| crystal | system | functional | remark | result |
|---|---|---|---|---|
| aqueous conversion of [MoO2(HPO4)(OH)(H2O)2]⁻ (distorted octahedral, singlet, ligand bound by 1 phosphoryl O, protonated at phosphoryl O) to [MoO2(HPO4)(OH)(H2O)]⁻ (octahedral, singlet, ligand bound by 2 phosphoryl O, protonated at phosphoryl O) | balanced by liquid water; ligand, in any protonation state: phosphate | PBE0-D3(BJ)/SMD//B3LYP-D4 with no outer waters | not checked against measurements | standard free energy change ΔG° at 25 °C -4.5 kJ/mol |
| a single Al adatom at a B step (with a triangular microfacet), with In in every second site of its edge, of Al(111) | - | transition-state theory on r2SCAN+rVV10 | this method missed its lab check on barriers; the adatom is metastable, as it's lower once it enters or rearranges the surface; the added element's arrangement is assumed; only a scale, as the barrier is under 3 kT | terrace hopping rate per path at 100 °C 2.1e+11 s⁻¹; terrace hopping rate per path at 250 °C 4.4e+11 s⁻¹; terrace hopping rate per path at 400 °C 6.6e+11 s⁻¹ |
| Si | substitutional Nb (NbSi), charge -1, 2 unpaired electrons, no free-carrier scattering, 1e20 defects/cm³ | HSE06 (partly with r2SCAN force constants) + T-matrix and Boltzmann transport | the same calculation in r2SCAN missed its lab check on dopants that give free carriers; leaves out scattering by the defect's spin or reorientation; from a small supercell, whose images affect the defect strongly | reduction in lattice thermal conductivity at room temperature 59 %; defect-induced thermal resistivity at room temperature 8.4 m K/kW |
| one Na atom on suspended graphene with a hexa-vacancy comprising one hexagonal ring | - | r2SCAN+rVV10 | not checked against measurements; the atom falls into the opening, which then holds it; leaving the opening costs more | activation energy for penetration of the sheet from the site where it lands 0.00 eV |